First-principles data

DFT (PBE) predicts that MnCrAl2 (Fm-3m) (on the lattice of MnCrGa2) has a mean density of states in a window of roughly ±0.2 eV centred on EF of 0.531 states/eV per atom, a Fermi velocity averaged over the Fermi surface of 3.887 10⁵ m/s, a spin polarization near EF of -55.94 % and a largest atomic spin magnetic moment of 2.164 Bohr magnetons.

MACE-MPA-0 (machine-learned potential) predicts that AuSbMo₂O₈ (P2) has a frequency of the lowest Γ-point optical mode (negative values denote imaginary frequencies) of -154.4 cm-1.

PBE+D3(BJ) gives ZrPtSe4 (P2/c) (-1% biaxial strain in the (100) plane) a V/N of 22 Å3/atom.

PBE+D3(BJ) gives SbNbCl8 (Cmmm) a calculated band-gap energy of 0.8 eV.

DFT (PBEsol) gives YSc2Al3N6 (Cm) (remark: doubtful) a hole effective mass mh* harmonically averaged over directions of 2.799 m0.

DFT (PBE) predicts that ordered AlP₀.₅Sb₀.₅ (Ima2) has a ΔE vs. P4̄m2 order of 7.497 meV atom⁻¹.

DFT (PBEsol) predicts that Ti₄C₃N (Pm3̄m) has a mean density of states in a window of roughly ±0.2 eV centred on EF of 0.225 states/eV per atom.

HSE06 hybrid DFT predicts that MgTiO₃ (P4mm) has a calculated band-gap energy of 4.7 eV. In experiments on MgTiO3 (geikielite, R-3), the band gap is 3.7 eV.

DFT-LDA gives B3NPAs (P3m1) a density of 4.130 g/cm^3, a mean NN distance of 1.790 Å, an a of 3.066 Å, a lattice parameter c of 7.521 Å and a d_avg (B site to first-shell neighbours) of 1.872 Å.

DFT (PBEsol) predicts that Au₂AgSn (P6̄m2) (remark: doubtful) has an a of 4.213 Å, a lattice parameter c of 5.494 Å and a mean NN distance of 2.752 Å.

MACE-MPA-0 (machine-learned potential) predicts that HfSnO₄ (Cm) has a formation energy of -2.7 eV atom⁻¹.

DFT (PBE) gives MoVAs3 (C2/m) a largest atomic spin magnetic moment of 0.000 Bohr magnetons.